Calculated properties

| Formula | Symmetry | System | Theory | Remark | Result |
|---|---|---|---|---|---|
| ordered In0.25Ga0.25Al0.5P | Cm, #8 | -3% biaxial strain in the (001) plane | LDA | - | calculated lowest direct band-gap energy E_dir 1.365 eV |
| Mg3Hf2ZrO9 | Cmmm | - | PBEsol | doubtful | mean clamped-ion dielectric constant 4.628; long-wavelength refractive index n∞ averaged over polarisation directions 2.151 |
| LaYMo2N6 | Amm2 | -2.25% biaxial strain in the (010) plane, other dimensions held | HISS | - | calculated lowest direct band-gap energy E_dir 2.183 eV |
| Ni4Pt | I4/m, #87 | -3% uniaxial strain along [110] | SevenNet-0 (machine-learned potential) | without LO-TO splitting | highest-frequency Γ mode without LO–TO splitting 243 1/cm |
| Rh7Pt | Fm-3m | - | r²SCAN | - | ΔEf 0.0 eV per atom |
| MgZnSiO4 | Cmc21 | - | SevenNet-0+D3(BJ) (machine-learned potential) | - | atomic volume 9 A^3/atom |
| ordered Mg0.25Cd0.25Hg0.25Zn0.25O | Cm, #8 | - | PBEsol | - | atomic volume 14 A^3/atom |
| ordered Zn0.25Hg0.75S0.25Se0.5Te0.25 | Pmm2, #25 | - | PBEsol | - | atomic volume 27 A^3/atom |